transition-state theory on rev-vdW-DF2//r2SCAN+rVV10 (no better than guessing on published processes) gives the initial uptake of MoCl5 with no inhibitor on bare Mo(110) against ZrO2(-111) (monoclinic, hydroxylated, 4.5 bridging OH per nm²) (p_precursor = 10 Pa) (remark: this method missed its lab check on sticking probabilities; first steps on ideal surfaces, not a film's selectivity; this approach missed its lab check on selectivity; uptake on Mo(110) may be too high; uptake on ZrO2 may be too high) a lg of the substrate-to-substrate uptake rate ratio, Mo(110) divided by ZrO2, T = 250 °C of 0.0, a lg of the substrate-to-substrate uptake rate ratio, Mo(110) divided by ZrO2, T = 400 °C of 0.0 and a lg of the substrate-to-substrate uptake rate ratio, Mo(110) divided by ZrO2, T = 550 °C of 0.0.